{"compound": "BaCr2Te4", "space_group": "P21/m", "method": "DFT (r2SCAN)", "remark": "the magnetic order is undecided", "net magnetic moment [μB/atom]": 0.86}
{"compound": "Hf2B", "space_group": "C2/m", "method": "DFT (r2SCAN)", "formation energy [eV/atom]": -0.47}
{"compound": "HgW3O9", "space_group": "P63cm", "method": "hybrid DFT (HSE06)", "calculated least direct gap [eV]": 0.95, "calculated band gap with spin-orbit coupling [eV]": 0.76, "density [g/cm³]": 8.15}
{"compound": "CrRh3O6", "space_group": "P21/c", "method": "r²SCAN+U", "largest atomic moment [μB]": 2.42, "lead of parallel spins over the best other order [meV per magnetic atom]": -2}
{"compound": "antifluorite Be2C", "system": "(111)-oriented surface", "method": "r²SCAN+rVV10", "ionization energy [eV]": 3.54}
{"compound": "Cu2NOF5", "space_group": "Cc", "method": "r²SCAN+rVV10", "density [g/cm³]": 3.76, "energy above competing phases [meV/atom]": 32, "cohesive energy [eV/atom]": 3.63}
{"compound": "AcTiO3", "space_group": "Pnma", "method": "r²SCAN+U", "density [g/cm³]": 8.13, "energy above competing phases [meV/atom]": -69}
{"compound": "LaMgNiN3", "space_group": "P-1", "method": "DFT (r2SCAN)", "net magnetic moment [μB/atom]": 0.00}
{"compound": "GeN", "space_group": "P-1", "method": "DFT (r2SCAN)", "formation energy [eV/atom]": -0.05}
{"compound": "CrGe3", "space_group": "Cmmm", "method": "DFT (r2SCAN)", "largest atomic moment [μB]": 3.23, "magnetisation [T]": 0.01, "size of the spin polarisation at Fermi level [%]": 27}
{"compound": "AlSbO4", "space_group": "P-421m", "method": "hybrid DFT (HSE06)", "calculated least direct gap [eV]": 3.72}
{"compound": "Nb2SiO5", "space_group": "P63/mmc", "method": "DFT (r2SCAN)", "net magnetic moment [μB/atom]": 0.00}
{"compound": "BiAs", "space_group": "Pnma", "system": "no spin", "method": "r²SCAN+rVV10", "density [g/cm³]": 8.59, "cohesive energy [eV/atom]": 2.81, "states at Fermi level [per eV per atom]": 0.013}
{"compound": "NaCdP", "space_group": "P63/mmc", "system": "(0001) surface", "method": "DFT (r2SCAN)", "remark": "may be polar", "surface energy [J/m2]": 0.70}
{"compound": "BaY2MnHPO2F2", "space_group": "R3m", "system": "(11-20)-oriented surface", "method": "DFT (r2SCAN)", "surface energy [J/m2]": 0.71}
{"compound": "Os2TaAl", "space_group": "P-3m1", "method": "DFT (r2SCAN)", "net magnetic moment [μB/atom]": 0.00}
{"compound": "Pt2Al", "space_group": "Pnma", "system": "no spin", "method": "DFT (r2SCAN)", "density [g/cm³]": 15.84, "cohesive energy [eV/atom]": 5.88, "states at Fermi level [per eV per atom]": 0.376}
{"compound": "TaCrC", "space_group": "Pmmn", "method": "DFT (r2SCAN)", "formation energy [eV/atom]": -0.33}
{"compound": "CuMnN", "space_group": "P4/mmm", "system": "(110)-oriented surface", "method": "DFT (r2SCAN)", "work function [eV]": 4.16}
{"compound": "Cs8CrO5(N3)3F", "space_group": "P1", "method": "r²SCAN+rVV10", "energy above competing phases [meV/atom]": 30}
{"compound": "Cu2ZrO4", "space_group": "Imma", "method": "DFT (r2SCAN)", "density [g/cm³]": 5.79, "energy above competing phases [meV/atom]": 220, "cohesive energy [eV/atom]": 5.37, "states at Fermi level [per eV per atom]": 0.16}
{"compound": "Hf2Ta2B2C3", "space_group": "P-3m1", "method": "DFT (r2SCAN)", "bulk modulus [GPa]": 287}
{"compound": "YCoMnF7", "space_group": "Pna21", "method": "r²SCAN+U", "net magnetic moment [μB/atom]": 0.00}
{"compound": "BaAg", "space_group": "R-3m", "system": "no spin", "method": "DFT (r2SCAN)", "density [g/cm³]": 4.84, "cohesive energy [eV/atom]": 2.70, "states at Fermi level [per eV per atom]": 0.561, "experiment": "BaAg (FeB type, Pnma): density = 5.68 g/cm³ (X-ray diffraction)"}